Calculated properties

* Al1 Cd2 Li1 Te4 [Pmn2₁, orthorhombic]: r2SCAN+rVV10 formation energy per atom -0.67 eV per atom
* B12 Ta3 V2 [P6/mmm, hexagonal], (0001) facet: DFT-r2SCAN E_surf 1.50 J/m2
* Sb1 Te2 Zn3 [Imm2, orthorhombic]: r2SCAN+rVV10 D_calc 5.71 g/cm3, energy relative to competing phases 89 meV atom⁻¹, cohesion energy 2.43 eV per atom, electronic density of states at the Fermi level N(EF) 0.31 per eV per atom
* O48 Pd1 Si22 Sn1 [C2/m, monoclinic]: r2SCAN0 average volume per atom 7.9 A^3/atom
* CsNaMnAs2O6 [P21]: r2SCAN+U formation energy per atom -1.80 eV per atom
* Ag2 Ir4 Na1 Sc5 [P4/nmm, tetragonal]: DFT-r2SCAN D_calc 9.37 g/cm3, energy relative to competing phases 23 meV atom⁻¹, cohesion energy 5.42 eV per atom, electronic density of states at the Fermi level N(EF) 0.28 per eV per atom
* alpha-PbO2-type SnO₂ [Pbcn, orthorhombic]: DFT-r2SCAN D_calc 7.03 g/cm3, energy relative to competing phases 17 meV atom⁻¹, cohesion energy 4.83 eV per atom [measured: SnO2 (cassiterite, P42/mnm): density 6.95 g/cm³ (single crystal); SnO2 (rutile, P42/mnm): cohesive energy 330 kcal/mol, or 4.77 eV per atom]
* N40 Pd1 Ti39 [Cm, monoclinic]: DFT-r2SCAN formation energy per atom -1.87 eV per atom